{"compound": "L12 PbPt3", "method": "r2SCAN", "density of states within about 0.4 eV of the Fermi level [states/eV per atom]": 0.322}